Simulation summary

Calculations on oxygen vacancy, low-density amorphous InGaZnO₄, 4.75 g/cc (realization no. 2 of the 168-atom cell) with DFT-r2SCAN (remark: a learned potential made the glass; not checked against measurements) yield an effective long-range hopping barrier with the deepest site as energy zero, charge +2 of 1.88 eV. Calculations on H interstitial in amorphous Ga-Zn-O (Ga:Zn = 5:1) (sample average) with DD-PBE0 (remark: a learned potential made the glass; the activation energy is too high, to judge by measurements) yield an effective long-range hopping barrier with the deepest site as energy zero, charge +1 of 1.44 eV. With HSE06 (relaxed in HSE06), we obtain for O vacancy in a-Ga₂O₃ (realization no. 8 of the 180-atom cell) (remark: a learned potential made the glass; not checked against measurements) an effective long-range hopping barrier with the deepest site as energy zero, charge +2 of 1.36 eV. Calculations on interstitial H in amorphous In-Zn oxide (In:Zn = 1:2) (156-atom sample no. 3) with HISS (remark: a learned potential made the glass; the activation energy is too high, to judge by measurements; the highest saddle's energy is only estimated) yield an effective long-range hopping barrier with the deepest site as energy zero, charge +1 of 1.48 eV. Calculations on interstitial hydrogen in amorphous indium gallium zinc oxide (In:Ga:Zn = 4:1:1) (realization no. 7 of the 174-atom cell) with HSE06 (relaxed in HSE06) (remark: a learned potential made the glass; the activation energy is too high, to judge by measurements; corrected for the glass's own relaxation) yield an effective long-range hopping barrier with the deepest site as energy zero, charge +1 of 1.15 eV. Calculations on interstitial hydrogen in amorphous indium gallium zinc oxide (In:Ga:Zn = 2:1:3) (realization no. 6 of the 162-atom cell) with DFT-r2SCAN (remark: a learned potential made the glass; the activation energy is too high, to judge by measurements) yield an effective long-range hopping barrier with the deepest site as energy zero, charge +1 of 1.42 eV. With HSE06 (relaxed in HSE06), we obtain for interstitial hydrogen in amorphous indium gallium zinc oxide (In:Ga:Zn = 2:1:1) (realization no. 8 of the 171-atom cell) (remark: a learned potential made the glass; the activation energy is too high, to judge by measurements) an effective long-range hopping barrier with the deepest site as energy zero, charge +1 of 1.57 eV. With HISS, we obtain for oxygen vacancy in amorphous In–Ga–Zn–O (In:Ga:Zn = 1:2:1) (realization no. 4 of the 171-atom cell) (remark: a learned potential made the glass; not checked against measurements; corrected for the glass's own relaxation) an effective long-range hopping barrier with the deepest site as energy zero, charge +2 of 1.83 eV. Calculations on O vacancy in a-In₂O₃ (realization no. 4 of the 180-atom cell) with DFT-r2SCAN (remark: a learned potential made the glass; not checked against measurements) yield an effective long-range hopping barrier with the deepest site as energy zero, charge +2 of 0.94 eV. With HSE06 (relaxed in HSE06), we obtain for H interstitial in amorphous In-Ga-O (In:Ga = 3:1) (realization no. 6 of the 180-atom cell) (remark: a learned potential made the glass; the activation energy is too high, to judge by measurements) an effective long-range hopping barrier with the deepest site as energy zero, charge +1 of 1.02 eV. With HSE06 (relaxed in HSE06), we obtain for interstitial H in amorphous In-Ga-Zn oxide (In:Ga:Zn = 1:3:6) (154-atom sample no. 6) (remark: a learned potential made the glass; the activation energy is too high, to judge by measurements) an effective long-range hopping barrier with the deepest site as energy zero, charge +1 of 1.10 eV. With HISS, we obtain for oxygen vacancy in amorphous mixed In–Zn oxide, metal ratio In:Zn = 1:3 (realization no. 6 of the 153-atom cell) (remark: a learned potential made the glass; not checked against measurements; corrected for the glass's own relaxation) an effective long-range hopping barrier with the deepest site as energy zero, charge +2 of 1.62 eV. Calculations on oxygen vacancy in amorphous mixed In–Zn oxide, metal ratio In:Zn = 2:1 (realization no. 1 of the 168-atom cell) with DFT-HSE06 (remark: a learned potential made the glass; not checked against measurements) yield an effective long-range hopping barrier with the deepest site as energy zero, charge +2 of 0.90 eV. With DFT-r2SCAN, we obtain for oxygen vacancy in amorphous mixed In–Ga oxide, metal ratio In:Ga = 1:5 (sample average) (remark: a learned potential made the glass; not checked against measurements) an effective long-range hopping barrier with the deepest site as energy zero, charge +2 of 1.52 eV. Calculations on interstitial H in amorphous In-Ga-Zn oxide (In:Ga:Zn = 4:2:3) (mean over samples) with DD-PBE0 (remark: a learned potential made the glass; the activation energy is too high, to judge by measurements) yield an effective long-range hopping barrier with the deepest site as energy zero, charge +1 of 1.52 eV. Calculations on interstitial hydrogen in amorphous indium tin zinc oxide (In:Sn:Zn = 3:1:2) (realization no. 1 of the 145-atom cell) with HISS (remark: a learned potential made the glass; the activation energy is too high, to judge by measurements) yield an effective long-range hopping barrier with the deepest site as energy zero, charge +1 of 1.27 eV. With HSE06 (relaxed in HSE06), we obtain for interstitial hydrogen in amorphous indium gallium zinc oxide (In:Ga:Zn = 3:1:1) (sample average) (remark: a learned potential made the glass; the activation energy is too high, to judge by measurements) an effective long-range hopping barrier with the deepest site as energy zero, charge +1 of 1.37 eV. With HISS, we obtain for interstitial hydrogen in amorphous indium gallium zinc oxide (In:Ga:Zn = 1:4:1) (realization no. 6 of the 174-atom cell) (remark: a learned potential made the glass; the activation energy is too high, to judge by measurements) an effective long-range hopping barrier with the deepest site as energy zero, charge +1 of 1.56 eV. Calculations on oxygen vacancy in amorphous In–Ga–Zn–O (In:Ga:Zn = 1:1:2) (realization no. 1 of the 162-atom cell) with DFT-r2SCAN (remark: a learned potential made the glass; not checked against measurements; corrected for the glass's own relaxation) yield an effective long-range hopping barrier with the deepest site as energy zero, charge +2 of 1.31 eV. Calculations on an O vacancy in amorphous In-Ga oxide (In:Ga = 1:1) (180-atom sample no. 4) with DD-PBE0 (remark: a learned potential made the glass; not checked against measurements; corrected for the glass's own relaxation) yield an effective long-range hopping barrier with the deepest site as energy zero, charge +2 of 1.76 eV. With DD-PBE0, we obtain for oxygen vacancy in amorphous mixed Ga–Zn oxide, metal ratio Ga:Zn = 1:2 (realization no. 2 of the 156-atom cell) (remark: a learned potential made the glass; not checked against measurements; corrected for the glass's own relaxation) an effective long-range hopping barrier with the deepest site as energy zero, charge +2 of 1.83 eV. Calculations on oxygen vacancy in amorphous In–Ga–Zn–O (In:Ga:Zn = 1:3:2) (realization no. 8 of the 168-atom cell) with DFT-r2SCAN (remark: a learned potential made the glass; not checked against measurements) yield an effective long-range hopping barrier with the deepest site as energy zero, charge +2 of 1.54 eV. With DFT-HSE06, we obtain for interstitial hydrogen in amorphous indium gallium zinc oxide (In:Ga:Zn = 2:3:1) (realization no. 6 of the 174-atom cell) (remark: a learned potential made the glass; the activation energy is too high, to judge by measurements) an effective long-range hopping barrier with the deepest site as energy zero, charge +1 of 1.48 eV. With HISS, we obtain for oxygen vacancy in amorphous In–Ga–Zn–O (In:Ga:Zn = 5:1:3) (realization no. 6 of the 168-atom cell) (remark: a learned potential made the glass; not checked against measurements) an effective long-range hopping barrier with the deepest site as energy zero, charge +2 of 1.57 eV.